First-principles data

r²SCAN+rVV10 on rev-vdW-DF2 geometries predicts that an ordered monolayer of the thiol C11H24OS (R-SH → RS* + ½ H2, R = 11-hydroxyundecyl) on bare NiAl(110) (4.33 molecules per nm², 1 per cell) (remark: not checked against measurements) has a reaction energy per molecule (from the uncoated surface and the gas, negative if favourable) of -2.18 eV and a work function of the uncoated surface of 4.90 eV. rev-vdW-DF2 predicts that an ordered monolayer of the phosphonic acid C11H23O3P (R-PO(OH)2 → RPO3H* + ½ H2, R = undec-10-enyl) on Ni(111) (clean surface) (4.81 molecules per nm², 1 per cell) (remark: not checked against measurements) has a reaction energy per molecule (from the uncoated surface and the gas, negative if favourable) of -2.28 eV, a reaction energy per area (from the uncoated surface and the gas, negative if favourable) of -11.0 eV/nm² and a work function of the uncoated surface of 5.36 eV.